Relaxed structures from a DFT study of SiH3N(CH3)2 adsorbed on Co/Si-terminated CoSi(100) precovered with 1.9 (EtCp) per nm²

They can include metastable forms and reference structures, such as a clean host or a free molecule. Learned potentials proposed many of the starting structures, and made any amorphous part.

A slab (C23Co64H36NSi65), relaxed in rev-vdW-DF2 with the first 64 atoms held:
189
Lattice="12.4992 0 0 0 12.4992 0 0 0 30" pbc="T T F"
Co 0 2.219 6
Co 6.25 2.219 6
Co 3.125 5.344 6
Co 9.374 5.344 6
Co 0 8.469 6
Co 6.25 8.469 6
Co 3.125 11.594 6
Co 9.374 11.594 6
Si 0.983 0 6.055
Si 7.232 0 6.055
Si 4.107 3.125 6.055
Si 10.357 3.125 6.055
Si 0.983 6.25 6.055
Si 7.232 6.25 6.055
Si 4.107 9.374 6.055
Si 10.357 9.374 6.055
Si 4.687 0.58 6.874
Si 10.937 0.58 6.874
Co 2.468 1.562 6.929
Co 8.718 1.562 6.929
Si 1.562 3.704 6.874
Si 7.812 3.704 6.874
Co 5.593 4.687 6.929
Co 11.842 4.687 6.929
Si 4.687 6.829 6.874
Si 10.937 6.829 6.874
Co 2.468 7.812 6.929
Co 8.718 7.812 6.929
Si 1.562 9.954 6.874
Si 7.812 9.954 6.874
Co 5.593 10.937 6.929
Co 11.842 10.937 6.929
Co 4.687 2.468 8.21
Co 10.937 2.468 8.21
Co 1.562 5.593 8.21
Co 7.812 5.593 8.21
Co 4.687 8.718 8.21
Co 10.937 8.718 8.21
Co 1.562 11.842 8.21
Co 7.812 11.842 8.21
Si 0.58 1.562 8.264
Si 6.829 1.562 8.264
Si 3.704 4.687 8.264
Si 9.954 4.687 8.264
Si 0.58 7.812 8.264
Si 6.829 7.812 8.264
Si 3.704 10.937 8.264
Si 9.954 10.937 8.264
Co 5.344 0 9.139
Co 11.594 0 9.139
Si 3.125 0.983 9.084
Si 9.374 0.983 9.084
Co 2.219 3.125 9.139
Co 8.469 3.125 9.139
Si 0 4.107 9.084
Si 6.25 4.107 9.084
Co 5.344 6.25 9.139
Co 11.594 6.25 9.139
Si 3.125 7.232 9.084
Si 9.374 7.232 9.084
Co 2.219 9.374 9.139
Co 8.469 9.374 9.139
Si 0 10.357 9.084
Si 6.25 10.357 9.084
Co 0.019 2.235 10.427
Co 6.259 2.231 10.424
Co 3.153 5.346 10.422
Co 9.396 5.348 10.42
Co 0.01 8.46 10.418
Co 6.263 8.463 10.419
Co 3.14 11.607 10.423
Co 9.388 11.591 10.417
Si 0.984 0.01 10.485
Si 7.234 0.003 10.483
Si 4.108 3.123 10.508
Si 10.364 3.13 10.497
Si 0.991 6.254 10.483
Si 7.232 6.251 10.493
Si 4.104 9.359 10.483
Si 10.354 9.357 10.49
Si 4.705 0.562 11.304
Si 10.945 0.575 11.295
Co 8.74 1.532 11.299
Si 1.605 3.69 11.33
Si 7.828 3.687 11.297
Co 11.861 4.689 11.338
Si 4.7 6.796 11.348
Si 10.952 6.803 11.347
Co 2.467 7.787 11.322
Co 8.72 7.779 11.327
Si 1.559 9.945 11.286
Si 7.819 9.945 11.285
Co 5.601 10.904 11.3
Co 11.845 10.909 11.291
Co 2.478 1.549 11.372
Co 5.605 4.674 11.36
Co 4.707 2.433 12.62
Co 10.998 2.492 12.62
Co 1.632 5.616 12.581
Co 7.876 5.594 12.591
Co 4.697 8.696 12.576
Co 10.945 8.694 12.591
Co 1.589 11.86 12.576
Co 7.869 11.874 12.588
Si 0.617 1.541 12.824
Si 6.856 1.537 12.847
Si 9.989 4.687 12.837
Si 3.722 10.921 12.819
Si 9.986 10.915 12.824
Si 3.726 4.653 12.863
Si 0.585 7.78 12.865
Si 6.838 7.774 12.854
Co 8.48 3.057 13.391
Si 0.128 4.054 13.436
Co 2.183 9.364 13.373
Co 8.444 9.361 13.373
Si 0.068 10.3 13.429
Si 6.34 10.274 13.423
Co 5.399 12.386 13.401
Co 11.588 12.442 13.391
Si 9.481 0.937 13.453
Si 6.373 4.013 13.47
Co 5.409 6.111 13.548
Si 3.227 0.835 13.573
Co 2.214 3.056 13.571
Co 11.661 6.106 13.567
Si 3.151 7.217 13.572
Si 9.397 7.204 13.588
H 5.461 0.032 15.279
H 8.842 9.609 15.326
C 1.863 2.041 15.435
C 10.719 5.906 15.435
C 4.497 6.026 15.434
H 2.437 9.61 15.396
C 2.779 0.858 15.522
C 3.358 6.993 15.548
H 0.785 1.943 15.567
H 4.368 4.97 15.631
C 5.695 6.752 15.642
C 9.583 6.885 15.553
H 10.58 4.846 15.651
C 11.917 6.632 15.667
C 2.62 3.182 15.798
H 2.373 12.38 15.81
H 0.377 6.172 15.902
H 6.658 6.295 15.861
H 2.192 4.154 16.044
H 8.643 6.541 15.998
H 2.417 6.66 16.004
C 5.334 8.113 16.004
C 3.97 8.252 16.007
H 10.908 10.886 15.998
C 4.019 1.363 16.127
H 6.775 2.04 16.091
C 11.558 7.988 16.054
C 10.194 8.129 16.059
C 3.931 2.73 16.228
H 6.048 8.913 16.21
C 3.173 9.488 16.246
H 3.822 10.376 16.202
C 5.231 0.521 16.295
H 12.277 8.774 16.282
C 9.387 9.357 16.293
H 4.744 3.371 16.566
C 10.154 10.589 16.747
H 7.333 0.528 16.837
C 6.487 1.229 16.779
H 9.477 11.444 16.889
H 5.01 12.136 16.921
H 8.559 9.131 16.991
H 1.75 8.562 17.631
C 2.368 9.469 17.552
H 1.706 10.346 17.619
H 10.674 10.401 17.699
H 6.332 1.662 17.779
H 3.81 5.632 17.989
H 3.044 9.481 18.42
H 2.599 4.698 18.909
C 3.538 5.265 18.994
H 4.829 7.596 18.965
H 4.335 4.559 19.316
N 3.378 6.391 19.903
C 4.566 7.23 19.973
H 5.449 6.691 20.374
H 4.38 8.102 20.617
H 1.069 5.625 20.835
Si 2.352 6.237 21.287
H 2.137 7.604 21.847
H 2.905 5.373 22.389

A slab (C23Co64H36NSi65), relaxed in rev-vdW-DF2 with the first 64 atoms held:
189
Lattice="12.4992 0 0 0 12.4992 0 0 0 30" pbc="T T F"
Co 0 2.219 6
Co 6.25 2.219 6
Co 3.125 5.344 6
Co 9.374 5.344 6
Co 0 8.469 6
Co 6.25 8.469 6
Co 3.125 11.594 6
Co 9.374 11.594 6
Si 0.983 0 6.055
Si 7.232 0 6.055
Si 4.107 3.125 6.055
Si 10.357 3.125 6.055
Si 0.983 6.25 6.055
Si 7.232 6.25 6.055
Si 4.107 9.374 6.055
Si 10.357 9.374 6.055
Si 4.687 0.58 6.874
Si 10.937 0.58 6.874
Co 2.468 1.562 6.929
Co 8.718 1.562 6.929
Si 1.562 3.704 6.874
Si 7.812 3.704 6.874
Co 5.593 4.687 6.929
Co 11.842 4.687 6.929
Si 4.687 6.829 6.874
Si 10.937 6.829 6.874
Co 2.468 7.812 6.929
Co 8.718 7.812 6.929
Si 1.562 9.954 6.874
Si 7.812 9.954 6.874
Co 5.593 10.937 6.929
Co 11.842 10.937 6.929
Co 4.687 2.468 8.21
Co 10.937 2.468 8.21
Co 1.562 5.593 8.21
Co 7.812 5.593 8.21
Co 4.687 8.718 8.21
Co 10.937 8.718 8.21
Co 1.562 11.842 8.21
Co 7.812 11.842 8.21
Si 0.58 1.562 8.264
Si 6.829 1.562 8.264
Si 3.704 4.687 8.264
Si 9.954 4.687 8.264
Si 0.58 7.812 8.264
Si 6.829 7.812 8.264
Si 3.704 10.937 8.264
Si 9.954 10.937 8.264
Co 5.344 0 9.139
Co 11.594 0 9.139
Si 3.125 0.983 9.084
Si 9.374 0.983 9.084
Co 2.219 3.125 9.139
Co 8.469 3.125 9.139
Si 0 4.107 9.084
Si 6.25 4.107 9.084
Co 5.344 6.25 9.139
Co 11.594 6.25 9.139
Si 3.125 7.232 9.084
Si 9.374 7.232 9.084
Co 2.219 9.374 9.139
Co 8.469 9.374 9.139
Si 0 10.357 9.084
Si 6.25 10.357 9.084
Co 0.019 2.236 10.428
Co 6.258 2.232 10.424
Co 3.153 5.345 10.424
Co 9.395 5.348 10.421
Co 0.01 8.461 10.419
Co 6.263 8.463 10.42
Co 3.139 11.606 10.424
Co 9.388 11.591 10.418
Si 0.984 0.01 10.486
Si 7.235 0.003 10.483
Si 4.108 3.124 10.509
Si 10.365 3.13 10.497
Si 0.991 6.254 10.484
Si 7.233 6.251 10.493
Si 4.105 9.359 10.484
Si 10.354 9.356 10.49
Si 4.704 0.562 11.306
Si 10.945 0.575 11.296
Co 8.739 1.533 11.298
Si 1.604 3.69 11.332
Si 7.827 3.688 11.297
Co 11.86 4.69 11.338
Si 10.952 6.804 11.346
Co 2.468 7.787 11.322
Co 8.72 7.779 11.327
Si 1.559 9.946 11.288
Si 7.82 9.945 11.287
Co 5.601 10.904 11.3
Co 11.845 10.908 11.291
Co 2.477 1.55 11.371
Co 5.604 4.676 11.362
Si 4.699 6.797 11.35
Co 4.707 2.434 12.622
Co 10.997 2.49 12.62
Co 1.632 5.615 12.582
Co 7.876 5.593 12.592
Co 4.698 8.696 12.578
Co 10.945 8.693 12.592
Co 1.588 11.861 12.577
Co 7.868 11.874 12.588
Si 0.616 1.54 12.826
Si 6.855 1.535 12.848
Si 9.988 4.685 12.839
Si 3.721 10.92 12.82
Si 9.985 10.913 12.825
Si 3.726 4.653 12.868
Si 0.586 7.778 12.867
Si 6.838 7.772 12.858
Co 8.478 3.056 13.393
Si 0.127 4.053 13.438
Co 2.182 9.362 13.374
Co 8.444 9.359 13.376
Si 0.069 10.299 13.43
Si 6.34 10.272 13.424
Co 5.398 12.385 13.402
Co 11.586 12.44 13.392
Si 9.478 0.935 13.455
Si 6.372 4.013 13.473
Si 3.226 0.836 13.576
Co 2.214 3.056 13.575
Co 5.409 6.109 13.555
Co 11.66 6.106 13.568
Si 3.151 7.217 13.578
Si 9.398 7.201 13.59
H 5.451 0.02 15.283
C 1.866 2.043 15.442
C 10.717 5.901 15.433
C 4.497 6.024 15.443
H 2.436 9.611 15.409
H 8.818 9.595 15.351
C 2.781 0.859 15.525
H 0.788 1.948 15.572
H 4.366 4.969 15.645
C 5.696 6.75 15.647
C 9.581 6.88 15.552
C 3.359 6.993 15.553
H 10.577 4.841 15.65
C 11.915 6.629 15.665
C 2.624 3.181 15.812
H 2.373 12.381 15.811
H 0.374 6.169 15.902
H 6.658 6.291 15.869
H 8.638 6.535 15.992
H 2.417 6.662 16.008
C 5.337 8.112 16.006
C 3.974 8.252 16.009
H 10.897 10.875 15.99
C 4.022 1.36 16.133
H 6.785 2.02 16.072
H 2.199 4.154 16.057
C 11.554 7.984 16.056
C 10.191 8.123 16.062
C 3.933 2.727 16.242
H 6.053 8.911 16.209
C 3.181 9.491 16.248
H 3.832 10.378 16.195
C 5.232 0.514 16.298
H 12.272 8.771 16.285
C 9.381 9.348 16.308
H 4.746 3.367 16.585
C 10.153 10.582 16.749
H 7.335 0.509 16.825
C 6.496 1.217 16.768
H 9.477 11.438 16.896
H 5.011 12.134 16.93
H 8.568 9.115 17.023
H 1.742 8.595 17.631
C 2.395 9.477 17.564
H 1.766 10.376 17.66
H 10.684 10.397 17.696
H 6.353 1.659 17.766
H 3.083 9.449 18.421
H 6.154 5.662 19.568
H 4.389 3.954 19.726
H 7.441 4.489 19.961
H 5.582 2.684 20.106
C 6.686 5.17 20.404
C 4.954 3.483 20.551
H 7.219 5.949 20.967
H 4.23 3.008 21.228
N 5.739 4.478 21.263
Si 6.009 4.346 22.966
H 7.026 3.318 23.371
H 6.492 5.671 23.451
H 4.713 3.967 23.6
